First-principles data

According to PBE0-D3(BJ)//ωB97X-D3(BJ), the gas-phase dissociation PH(NMe2) → PH + NMe2 (remark: not checked against measurements) has a bond dissociation energy at 0 K of 2.88 eV.

According to ωB97M-V/C-PCM//B3LYP-D4, the aqueous oxidation of the Ge-Ge bond of Ge(OH)3-GeH3 (a cluster model of germanium) by H2O2 (3 further explicit waters, etchant at 1 mol/L, multistep oxidation) (remark: this method missed its lab check) has a Gibbs energy of the reactant complex relative to the separated reactants (25 °C) of 17.5 kJ/mol, a Gibbs energy of the intermediate relative to the separated reactants (adduct, 25 °C) of 75.6 kJ/mol, a Gibbs energy of the second transition state relative to the separated reactants (Ge-O forms, Ge-Ge breaks and O-O breaks, 25 °C) of 111.4 kJ/mol and a Gibbs energy of the product complex relative to the separated reactants (25 °C) of -349.2 kJ/mol.

According to one-shot HSE06 on r²SCAN+rVV10 orbitals and geometries, a free-standing (001) slab of monoclinic (P21/c) ZrO2 with 4 cation layers (lateral cell dimensions optimized, as-cut areas used, no adsorbates) (remark: not checked against measurements; the film left that phase as it relaxed, and what it became depends on the search) has an excess energy per surface area (mean of both faces, relative to the crystal) of 0.875 J/m² and an energy relative to the bulk monoclinic (P21/c) phase of 366.6 meV per cation.

At the transition-state theory on r²SCAN+rVV10 (no better than guessing on published processes) level, the initial uptake of bis(ethylcyclopentadienyl)ruthenium after the inhibitor acetic acid (100 Pa; a full layer wherever it stays) on bare ruthenium(0001) versus amorphous Al2O3, OH coverage 7.2 nm⁻² (precursor pressure of 10 Pa) (remark: this method missed its lab check on sticking probabilities; first steps on ideal surfaces, not a film's selectivity; one patch of a glass that a learned potential made; the slab has a lower form; this approach missed its lab check on selectivity; uptake on Al2O3 may be too low; uptake on Ru(0001) is rough) shows a log10 of the uptake rate on Ru(0001) over that on Al2O3 (150 °C) of 19.8, a log10 of the uptake rate on Ru(0001) over that on Al2O3 (250 °C) of 16.2 and a log10 of the uptake rate on Ru(0001) over that on Al2O3 (350 °C) of 13.8.

According to ωB97M(2)//PBE0-D3(BJ), the gas-phase reaction SiH2Me2 + HF → SiHMe2F + H2 (remark: not checked against measurements; the barrier from the reactants' complex may be much higher) has an activation enthalpy at 298 K (one step, from separated reactants) of 119.8 kJ/mol.

At the PBEsol + Landauer transport level, the fcc Rh Σ9 (221)[1-10] symmetrical tilt grain boundary containing S (interstitially segregated, 4.62 solute atoms per square nanometre) (remark: the same calculation in r2SCAN missed its lab check on pure metals' clean boundaries; may not be converged) shows a specific resistance added to the clean boundary's of 0.098 fΩ m², a specific resistance of 0.505 fΩ m², a mean electron reflection probability of 53.1 % and a Landauer conductance per area of 1.052 ×10¹⁵ S/m².

At the DFT (r2SCAN) level, Al at the Σ9 (221)[1-10] symmetric tilt grain boundary in bcc Mo (solute in place of Mo, solute density per area 3.36 nm⁻²) shows a shortest Al-Mo distance of 2.45 Å, a Bader charge of the Al solute of 1.27 e and an expansion normal to the boundary, relative to the clean one of -0.07 Å.

At the ωB97M-V/SMD//B3LYP-D4 level, the aqueous oxidation of the Si-Ge bond of SiH2(GeH3)-GeH3 (a cluster model of SiGe) by H2O2 with NH3 (3 further explicit waters, etchant at 1 mol/L, its parts already together, multistep oxidation) (remark: this method missed its lab check) shows a Gibbs energy of the reactant complex relative to the separated reactants (25 °C) of 27.5 kJ/mol, a Gibbs energy of the first transition state relative to the separated reactants (Si-O forms, 25 °C) of 59.0 kJ/mol, a Gibbs energy of the intermediate relative to the separated reactants (adduct, 25 °C) of 50.3 kJ/mol, a Gibbs energy of the second transition state relative to the separated reactants (Ge-O forms, Si-Ge breaks, O-O breaks and 2 H transfers, 25 °C) of 90.7 kJ/mol and a Gibbs energy of the product complex relative to the separated reactants (25 °C) of -388.3 kJ/mol.